Calculated properties

r²SCAN gives CrFe4Pd in F-43m, cubic an average net Bader charge per Cr atom of 0.76 e, an average net Bader charge per Fe atom of -0.01 e and an average net Bader charge per Pd atom of -0.73 e.